DFT results

## the reaction ZrCpCl2* + AlH3Cl* → ZrHCpCl2* + AlH2Cl* on Al-terminated D023-ZrAl3(110)
optB88-vdW//rev-vdW-DF2 results
remark: the same calculation in rev-vdW-DF2 missed its lab check
E_a relative to separately adsorbed reactants: 1.00 eV

## reaction NH* + O* → OH* + N* on Al/Cu-terminated η2-CuAl(001) (axes b < c < a)
r²SCAN+rVV10//rev-vdW-DF2 results
remark: the same calculation in rev-vdW-DF2 missed its lab check
E_a relative to separately adsorbed reactants: 1.24 eV

## reaction Pt(CH3)2(CO)2* + H* → Pt(CH3)(CO)2* + CH4* on Si-terminated PtSi(011) (axes b < a < c) precovered with 2.5 H per nm², cell cross-section 1.58 nm^2
RPBE//rev-vdW-DF2 results
remark: it may split as it lands
E_a relative to separately adsorbed reactants: 1.31 eV

## c-[CH(O)CH2CH2CHCHCH2CH2CH]* + O* → c-[CCH(O)CH2CH2CHCHCH2CH2]* + OH* on Ir(100)
rev-vdW-DF2 results
remark: this method missed its lab check
E_a relative to separately adsorbed reactants: 0.70 eV

## the reaction H2O* + Br* → HBr* + OH* on Mo(321) precovered with 6.3 Br per nm², 1.11 nm² cell
r²SCAN+rVV10//rev-vdW-DF2 results
remark: the same calculation in rev-vdW-DF2 missed its lab check on clean surfaces' barriers; the saddle has no imaginary mode on a rigid slab; the saddle is mainly another motion than the bond's breaking
E_a relative to separately adsorbed reactants: 0.94 eV
reverse barrier referenced to the products adsorbed separately: 0.18 eV

## Si3H8* + Cl* → SiH3SiH2SiH2* + HCl* step on the (111) surface of NiSi, Ni/Si-terminated and precovered with 6.9 Cl per nm², cell cross-section 1.16 nm^2
r²SCAN+rVV10//rev-vdW-DF2 results
remark: the same calculation in rev-vdW-DF2 missed its lab check on clean surfaces' barriers; an adsorbed state may be short-lived; the layer rearranges into a higher form than its reference, and a lower one may exist; the surface itself rearranges
E_a relative to separately adsorbed reactants: 1.11 eV

## reaction Rh(EtCp)(cod)* + H* → Rh(cod)* + EtCpH* on Rh(100), EtCpH: 1-ethylcyclopentadiene, cod: 1,5-cyclooctadiene
r²SCAN+rVV10//rev-vdW-DF2 results
remark: the same calculation in rev-vdW-DF2 missed its lab check; an adsorbed state has a lower form, perhaps behind a barrier; may include the slab's own magnetism; the program warned about an electronic state; only an estimate, as no saddle converged
E_a relative to separately adsorbed reactants: 0.87 eV

## reaction Ru(cymene)(chd)* + O* → Ru(cyclo[C(C(CH3)2)CHCHC(CH3)CHCH])(chd)* + OH* on Ru(0001) precovered with 5.0 O per nm², 1.59 nm² cell, chd: 1,3-cyclohexadiene, cymene: p-cymene
RPBE//rev-vdW-DF2 results
E_a relative to separately adsorbed reactants: 2.52 eV

## reaction H2* + F* → HF* + H* on Ru/Si-terminated CsCl-type RuSi(110) precovered with 15.4 F per nm², cell cross-section 0.97 nm^2
rev-vdW-DF2 results
remark: this method missed its lab check on clean surfaces' barriers; the surface itself rearranges; the layer rearranges into a lower form than its reference; an adsorbed state may be short-lived; the layer has a lower arrangement that the search missed; the search may have missed a lower arrangement of the layer; may include a further rebuilding of the surface; the layer is metastable
E_a relative to separately adsorbed reactants: 0.31 eV
reverse barrier referenced to the products adsorbed separately: 1.01 eV

## reaction between adsorbed Al(CH3CH(CH2)CH3)2 and adsorbed Ti(CH3)Cl3 yielding Al(CH3CH(CH2)CH3)2Cl and Ti(CH3)Cl2 adsorbates on aluminum-terminated Al3Ti(110)
r²SCAN+rVV10//rev-vdW-DF2 results
remark: the same calculation in rev-vdW-DF2 missed its lab check; may include the slab's own magnetism; only an estimate, as no saddle converged
E_a relative to separately adsorbed reactants: 0.43 eV

## reaction Ta((CH3)3CN)(N(CH3)2)2N* + H* → Ta((CH3)3CN)(N(CH3)2)N* + HN(CH3)2* on N-terminated ε-TaN(10-11)
RPBE//rev-vdW-DF2 results
E_a relative to separately adsorbed reactants: 2.23 eV

## surface reaction CH3NCH* + O* ⟶ CH3NC* + OH* on the Ni(111) slab
rev-vdW-DF2 results
remark: this method missed its lab check
E_a relative to separately adsorbed reactants: 1.36 eV

## reaction Al(CH3CH(CH2)CH3)3* + Ni(tmeda)Cl2* → Al(CH3CH(CH2)CH3)3Cl* + Ni(tmeda)Cl* on Al-terminated Ni2Al3(10-11), tmeda: tetramethylethylenediamine
RPBE//rev-vdW-DF2 results
remark: the barrier may be far too high, as the path may not begin at the reactant's lowest pose; only an estimate, as no saddle converged
E_a relative to separately adsorbed reactants: 0.45 eV

## surface reaction MoF5_ads + Si_ads → MoF4_ads + SiF_ads on Si-terminated Mo5Si3(110)
rev-vdW-DF2 results
remark: this method missed its lab check; a much lower path may exist
E_a relative to separately adsorbed reactants: 1.27 eV

## reaction Al(CH3)2Cl* + RuCl4* → Al(CH3)2Cl2* + RuCl3* on the Al/Ru-terminated RuAl(110) surface
rev-vdW-DF2 results
remark: this method missed its lab check; close to its periodic image, so may depend on the cell's size; only an estimate, as no saddle converged; further bonds break past the saddle
E_a relative to separately adsorbed reactants: 1.47 eV

## reaction Hf(MeCp)2(NH2)* + H* → Hf(MeCp)(NH2)* + MeCpH* on Hf/N-terminated HfN(100), MeCpH: 1-methylcyclopentadiene
optB88-vdW//rev-vdW-DF2 results
remark: the same calculation in rev-vdW-DF2 missed its lab check; the saddle is only one stage's, and another may be higher; DFT didn't follow the whole path
E_a relative to separately adsorbed reactants: 1.28 eV